Computed values

At the HSE06 on r²SCAN geometries level, an O atom (bonded to 1 In, 1 Ga and 1 Zn; 3.08 Å from the defect) at an O vacancy holding one H (charge -1; as H on metal; the missing O was bonded to 1 In and 3 Zn; nearest metals Zn at 1.7 Å, Zn at 1.9 Å, Zn at 2.6 Å, In at 3.1 Å and Ga at 3.3 Å) in amorphous-phase InGaZnO4 (remark: such values missed their lab check; a learned potential made the glass; metals trap two of the electrons, and in HSE06 such forms are almost never as stable as charge +1) shows a nuclear quadrupole coupling constant C_Q of ¹⁷O of 5.13 MHz.